Compound	Space group	System	Method	Remark	Result
tetragonal Bi2O2Te	I4/mmm	uniaxially strained by -0.5% along [110]	MS2	-	theoretical electronic band gap 0.00 eV
CuAsN2	P1	-	rev-vdW-DF2	doubtful: it includes the strain energy of another functional's geometry	formation energy 0.60 eV/atom
cubic MnCoPtAl	F-43m	-	LDA	-	μ_orb of the most magnetic element 0.049 μ_B
monoclinic V2ReS6	Cm	uniaxially strained by +1.5% along [010]	PBEsol+DMFT	-	largest screened d-shell local moment in the paramagnetic phase 0.194 μ_B; maximum short-time (τ = 0) d-shell moment 1.789 μ_B; QP mass enhancement 1.160
rhombohedral Ni2Cu4Al	R3m	-	EAM (force field)	-	cell volume per atom 12.1 Å3/atom
trigonal BaRhO6I	P312	P = 15 GPa	HSE06	doubtful: two programs disagree under PBEsol	theoretical min. direct gap 4.153 eV
tetragonal CrAu4Mg3	I4/mmm	-	SevenNet-l3i5 (machine-learned potential)	not the ground state; doubtful: it relaxed to a cell whose proportions differ from the given one's by over 8%	Hill shear modulus 15.20 GPa; Hill Young's modulus EH 42.97 GPa; elastic constant C11 115.0 GPa; elastic constant C12 66.17 GPa; elastic constant C13 77.04 GPa; elastic constant C33 83.98 GPa
Cs2TeAt6	I4/mmm	-	HSE06	-	formation energy -1.13 eV/atom